First-principles data

Crystal & Space group & Functional & Result \\
\hline
Sc3Ag2Zn9 & Immm, #71 & r2SCAN & nearest neighbours (Zn–Zn) 2.39 Å; nearest neighbours (Ag–Zn) 2.59 Å; nearest neighbours (Sc–Zn) 2.92 Å \\
Ta4AuC2As & P-6m2, #187 & r2SCAN & formation energy -0.57 eV/atom \\